DFT results

The (010) surface of BaCu2SnSeS3 (P1) (ending in half a plane of Ba over Se, from the bulk band edges) was studied in r2SCAN+rVV10, where its E_vac − E_CBM equals 2.50 eV.
A Zr dopant on a La site in cubic La-Cu-Bi compound La3Cu3Bi4 (No. 220) was studied in HSE06 hybrid DFT, where its E(+/0) - E_VBM equals 0.54 eV and its E_CBM - E(+/0) equals 0.00 eV.
the (110) cubic hafnium zinc nitride Hf3Zn3N surface (No. 227) (Hf2Zn3N termination above Zn) was studied in r2SCAN meta-GGA, where its work function φ equals 3.66 eV.
Within r2SCAN meta-GGA, the (110) cubic titanium molybdenum nitride TiMo3N4 surface (No. 221) (half a plane of Mo2N2 termination above TiMoN2) is found to have a work function φ of 3.85 eV.
Within DD-RSH-CAM, C on Hf's site in HfO2 (Pca21) is found to have an E(3−/4−) - E_VBM of 5.94 eV and an E_CBM - E(3−/4−) of 1.24 eV.
Within r2SCAN with HSE06 band edges, a missing Sn atom in cubic strontium tin oxide Sr6SnO8 (No. 225) is found to have an E(3+/+) - E_VBM of 0.92 eV, an E_CBM - E(3+/+) of 3.04 eV, an E(−/2−) - E_VBM of 1.55 eV, an E_CBM - E(−/2−) of 2.42 eV, an E(3−/4−) - E_VBM of 2.75 eV and an E_CBM - E(3−/4−) of 1.22 eV.
Within HSE06 hybrid DFT, the (001) β-Cu2P2O7 surface (half a plane of Cu termination above 2 O, from the bulk band edges) is found to have an E_vac − E_CBM of 4.08 eV.
An O dopant on a Br site in orthorhombic Ba2AsSe3Br (No. 62) (growth conditions most conducive to defect formation) was studied in r2SCAN+rVV10 with HSE06 band edges (remark: further charges may be stable), where its defect formation energy at mid-gap equals 1.80 eV.
NaSbAt4 (C2/m) was studied in HSE06 hybrid DFT, where its calculated band gap energy E_g of the free-standing monolayer equals 1.97 eV.
Sr6YCr(BO3)6 (R-3) was studied in r2SCAN+U, where its enthalpy of formation equals -3.15 eV/atom.
A missing Ti atom in triclinic hafnium titanium oxide Hf7TiO16 (No. 1) was studied in r2SCAN with HSE06 band edges, where its no. of unpaired e⁻ (charge -4) equals 0.00.
Within r2SCAN with HSE06 band edges, a F dopant on a Se site in orthorhombic Cu8SiSe6 (No. 31) (2a position (0, 0.5, 0.61), optimal growth conditions for forming this defect) (remark: By its imaginary polar vibration the perfect crystal would distort at 0 K, and these numbers are for the undistorted form) is found to have an E_f(q = +1, E_F = E_VBM) of 0.10 eV and an E_f(q = -1, E_F = E_VBM) of 2.40 eV.
O vacancy in Ba4PtTi2O10 (Cmce) (site 8f at 0 0.23 0.35) was studied in HSE06 hybrid DFT (remark: further charges may be stable), where its E(2+/+) - E_VBM equals 2.27 eV, its E_CBM - E(2+/+) equals 1.44 eV, its E(+/0) - E_VBM equals 2.33 eV and its E_CBM - E(+/0) equals 1.37 eV.
the (100) pyrite-type NiP2 surface (P termination above Ni) was studied in r2SCAN meta-GGA, where its work function φ equals 4.97 eV.
Within r2SCAN meta-GGA, the (20-1) monoclinic strontium zinc ruthenium oxide Sr2ZnRuO6 surface (No. 12) (Zn termination above SrO2) is found to have a work function φ of 3.98 eV.
As on the Ga site in chalcopyrite AlGaAs2 (No. 122) was studied in r2SCAN with HSE06 band edges (remark: further charges may be stable), where its spectral width of the emission at T = 300 K (e⁻ capture, initial q = +1) equals 0.23 eV.
Within r2SCAN meta-GGA, the (001) tetragonal magnesium cobalt iridium boride Mg2CoIr5B2 surface (No. 127) (half a plane of Mg2CoB2 termination above 5 Ir) is found to have a change in distance of the outermost Mg atoms from the slab midplane on relaxation of -0.10 Å, a change in distance of the outermost Co atoms from the slab midplane on relaxation of -0.26 Å and a change in distance of the outermost B atoms from the slab midplane on relaxation of -0.25 Å.
C/Hf site exchange in NaCl-type HfC (charge: 0) was studied in r2SCAN meta-GGA (remark: ends as another defect, in which an exchanged atom lies far from the site that it was given), where its energy cost of swapping two nearby atoms equals 18.98 eV.
The (11-20) surface of Ba2Zn2O2TeSe (P3m1) (ending in Ba2Zn2O2TeSe over Ba2Zn2O2TeSe) was studied in r2SCAN meta-GGA, where its γ_surf equals 0.43 J m⁻².
Within r2SCAN+rVV10, the (01-12) rhombohedral cesium yttrium bromide Cs3Y2Br9 surface (No. 167) (Br termination above Cs) is found to have a change in distance of the outermost Br atoms from the slab midplane on relaxation of -0.07 Å.
An interstitial H atom in cubic cesium sodium erbium chloride Cs2NaErCl6 (No. 225) was studied in r2SCAN+rVV10 with HSE06 band edges, where its photoluminescence linewidth at 300 K for recombination of a valence-band hole with the defect in charge state -1 equals 0.72 eV.
the (001) tetragonal calcium iron phosphide CaFe2P2 surface (No. 139) (P termination above 2 Fe) was studied in r2SCAN meta-GGA, where its work function φ equals 5.42 eV.
the (11-20) rhombohedral strontium cobalt oxide Sr4CoO6 surface (No. 167) (2 Sr termination above 2 O, from the bulk band edges) was studied in r2SCAN+U, where its E_vac − E_CBM equals 1.98 eV.
Within r2SCAN with HSE06 band edges, a Ni dopant on a C site in zinc-blende SiC is found to have a no. of unpaired e⁻ (charge +2) of 0.00, a no. of unpaired e⁻ (charge +1) of 1 and a no. of unpaired e⁻ (charge 0) of 0.00.
A S dopant on a F site in triclinic TaZnO3F (No. 2) was studied in r2SCAN with HSE06 band edges (remark: further charges may be stable), where its E(3+/0) - E_VBM equals 2.50 eV, its E_CBM - E(3+/0) equals 3.47 eV, its E(0/−) - E_VBM equals 2.71 eV and its E_CBM - E(0/−) equals 3.26 eV.
A neutral missing O atom in orthorhombic strontium tantalum oxide Sr2Ta2O7 (No. 63) (Wyckoff position 4c at (0, 0.65, 0.25), O-rich limit) was studied in r2SCAN meta-GGA, where its defect formation energy equals 6.51 eV.
Within r2SCAN with HSE06 band edges, a Cr dopant on a Zn site in tetragonal ZnYAsO (No. 129) (remark: further charges may be stable) is found to have a no. of unpaired e⁻ (charge +1) of 3, a no. of unpaired e⁻ (charge 0) of 4 and a no. of unpaired e⁻ (charge -1) of 5.
the (10-10) GaNb2C MAX phase surface (half a plane of C termination above Nb2Ga) was studied in r2SCAN meta-GGA, where its change in distance of the outermost C atoms from the slab midplane on relaxation equals -0.19 Å.
Within r2SCAN with HSE06 band edges, a F dopant on an O site in tetragonal ZnLaPO (No. 129) (remark: further charges may be stable) is found to have an E(+/0) - E_VBM of 1.43 eV and an E_CBM - E(+/0) of 0.01 eV.
Within HSE06 hybrid DFT, a B dopant on a Ga site adjacent to an interstitial F atom in wurtzite GaN (remark: B_Ga–F_i can rearrange into a lower defect; shallow levels aren't counted) is found to have a lowest stable charge state q_min of -1 e.
Within HSE06 hybrid DFT, O on As's site next to Te on As's site in zinc-blende GaAs (F-43m) (remark: the host may rearrange around O_As–Te_As(0)) is found to have a binding energy E_b for Fermi level in the middle of the gap (isolated defects minus complex) of 0.26 eV and a binding energy E_b for neutral defects (isolated defects minus complex) of 1.30 eV.
Within DD-RSH-CAM, a missing O atom in orthorhombic Te2SO7 (No. 31) (2a position with (x, y, z) = (0, 0.06, 0.91)) (remark: The perfect crystal gains by a distortion that a defect or a carrier set off in another calculation, so it is probably unstable at 0 K, and these numbers are for the undistorted form) is found to have an E(2+/0) - E_VBM of 2.59 eV, an E_CBM - E(2+/0) of 3.03 eV, an E(0/−) - E_VBM of 3.64 eV and an E_CBM - E(0/−) of 1.98 eV.